DFT results

Q: What does SCAN give for CdHgIn<sub>2</sub>Al<sub>2</sub>O<sub>8</sub> in Pm (-2.4% biaxial strain parallel to (001))?
A: The effective mass of electrons is 0.23 m_e.

As measured, unstrained GaP (zincblende, F-43m) has an electron mass of 0.35 m_e (X minimum).
Task: estimate the GGA-PBEsol result for gallium monophosphide (GaP) in R-3m (+1% (11-20) biaxial strain, out-of-plane dimension fixed) (remark: doubtful).
Answer: effective mass of electrons 0.25 m_e

Task: estimate the LDA result for Ge<sub>8</sub>S<sub>3</sub>Se<sub>4</sub>Te in Pm (shear strain of +4.5% between the [001] and [010] directions).
Answer: effective mass of electrons 0.23 m_e

Q: What does GGA-PBEsol give for Zn4Hg2SeSTe4 in C2?
A: The effective mass of electrons is 0.04 m_e.

In experiments on unstrained SiC (zincblende, F-43m), the electron mass is 0.31 m_e.
Task: estimate the GGA-PBE result for 3C-carborundum in F-43m (-1.5% biaxial strain parallel to (111)).
Answer: effective mass of electrons 0.29 m_e

Task: estimate the mBJ result for Nowotny–Juza lithium zinc phosphide (-1% biaxial strain parallel to (001)).
Answer: effective mass of electrons 0.34 m_e

Q: What does rev-vdW-DF2 give for AgNO2 in Imm2 (+2.4% uniaxial strain along [100], other dimensions held)?
A: The effective mass of electrons is 1.65 m_e.

Task: estimate the GGA-PBEsol result for scheelite zirconium orthogermanate.
Answer: effective mass of electrons 0.86 m_e

Task: estimate the GGA-PBEsol result for LiLaTe<sub>2</sub>O<sub>8</sub> in I-4.
Answer: effective mass of electrons 0.47 m_e

Q: What does GGA-PBEsol give for Ag<sub>2</sub>TaNbO<sub>6</sub> in R3?
A: The effective mass of electrons is 0.60 m_e.

Task: estimate the GGA-PBEsol result for SiGe<sub>5</sub>N<sub>8</sub> in Cc (-2.4% (001) biaxial strain, out-of-plane dimension fixed).
Answer: effective mass of electrons 0.32 m_e

Q: What does r²SCAN give for Al<sub>2</sub>PAs in R3m?
A: The effective mass of electrons is 0.32 m_e.

Q: What does PBEsol+D3(BJ) give for CdHg<sub>3</sub>Cl<sub>8</sub> in P-42m?
A: The effective mass of electrons is 0.33 m_e.

Task: estimate the GGA-PBEsol result for MgZn<sub>3</sub>S<sub>3</sub>Se in R3m.
Answer: effective mass of electrons 0.16 m_e

Q: What does LDA give for Cd5SeTe4 in I-4?
A: The effective mass of electrons is 0.04 m_e.

Q: What does GGA-PBE give for KAlZr2O6 in Amm2?
A: The effective mass of electrons is 0.64 m_e.

Task: estimate the GGA-PBEsol result for LaNbO4 in P-4m2 (on the lattice of YNbO4).
Answer: effective mass of electrons 0.75 m_e

Task: estimate the LDA result for K<sub>2</sub>SnSe<sub>3</sub> in P-1.
Answer: effective mass of electrons 0.29 m_e

Task: estimate the GGA-PBE result for CdHgZn<sub>2</sub>Te<sub>4</sub> in Cm (uniaxial strain ε = +2% along [010]) (remark: doubtful: the gap is so narrow that the bands may be inverted).
Answer: effective mass of electrons 0.03 m_e

Q: What does r²SCAN give for SrPbSnTiO<sub>6</sub> in I-4 (+1.5% biaxial strain parallel to (100)) (remark: doubtful)?
A: The effective mass of electrons is 0.64 m_e.

Task: estimate the GGA-PBEsol result for Pd3Nb2Se8 in Pbam (-3.6% uniaxial strain along [100]).
Answer: effective mass of electrons 0.50 m_e

Task: estimate the GGA-PBE result for Y<sub>2</sub>GeSiO<sub>7</sub> in Cm (-1% biaxial strain parallel to (010)).
Answer: effective mass of electrons 0.49 m_e

Task: estimate the PBEsol+D3 result for Sn3GeSi2N8 in Pm (-2% uniaxial strain along [001]).
Answer: effective mass of electrons 0.24 m_e

Task: estimate the r2SCAN+rVV10 result for CdCo2O4 in Pmmn (remark: doubtful).
Answer: effective mass of electrons 0.70 m_e

Q: What does GGA-PBEsol give for Na<sub>2</sub>TaNbO<sub>6</sub> in Amm2 (remark: doubtful)?
A: The effective mass of electrons is 2.23 m_e.

Q: What does GGA-PBE give for hexagonal LiZnSb in P63mc (at 6 GPa) (remark: doubtful)?
A: The effective mass of electrons is 0.32 m_e.

Task: estimate the AM05 result for MgZnO2 in Pm (+2.25% shear strain between [001] and [010]).
Answer: effective mass of electrons 0.25 m_e

Task: estimate the LDA result for MgGeO<sub>2</sub> in Amm2.
Answer: effective mass of electrons 0.35 m_e

Q: What does r2SCAN+rVV10 give for CdSnGe<sub>2</sub>O<sub>7</sub> in C2 (-2.4% biaxial strain parallel to (001))?
A: The effective mass of electrons is 0.27 m_e.

Task: estimate the WC result for MoSeTe in R3m.
Answer: effective mass of electrons 0.48 m_e

Task: estimate the r²SCAN result for cubic CsO<sub>4</sub>Cl in F-43m (uniaxial strain ε = +1% along [110]).
Answer: effective mass of electrons 0.57 m_e

Task: estimate the LDA result for α-gallium(III) phosphate in P3<sub>1</sub>21 (+1.2% biaxial strain parallel to (0001)).
Answer: effective mass of electrons 0.55 m_e